DFT results

compound  symmetry  case  theory  result
delta-AuSn  P63/mmc  +3% uniaxial strain along [1-100]  r2SCAN+D3(BJ)  density of states within about 0.2 eV of the Fermi level 0.326 states/eV per atom; mean Fermi velocity 11.70 10⁵ m/s
Hf2InC MAX phase  P63/mmc  at 16 GPa  TPSS  density of states within about 0.2 eV of the Fermi level 0.244 states/eV per atom
Sn7C  #25  +1.5% strain along the [001] axis, no transverse cell relaxation  r2SCAN  density of states within about 0.2 eV of the Fermi level 0.158 states/eV per atom; energy relative to the unstrained cell 1.610 meV/atom; uniaxial stress, positive in tension 1.129 GPa
AgZn2Ga  R3m  -  LDA  density of states within about 0.2 eV of the Fermi level 0.267 states/eV per atom; mean Fermi velocity 10.12 10⁵ m/s
RhMo  #65  -  optB88-vdW  density of states within about 0.2 eV of the Fermi level 0.926 states/eV per atom; mean Fermi velocity 3.542 10⁵ m/s
RhRuSrSi2  #119  -  LDA  density of states within about 0.2 eV of the Fermi level 0.429 states/eV per atom
CaScCu2Ga2  P-3m1  -  HSE06  density of states within about 0.2 eV of the Fermi level 0.354 states/eV per atom; shear modulus (Hill average) 44.36 GPa; Young's modulus (Hill average) 108.5 GPa; elastic constant C11 171.1 GPa; elastic constant C12 48.95 GPa; elastic constant C13 19.33 GPa
Li3Ca2  #164  -  LDA  density of states within about 0.2 eV of the Fermi level 0.892 states/eV per atom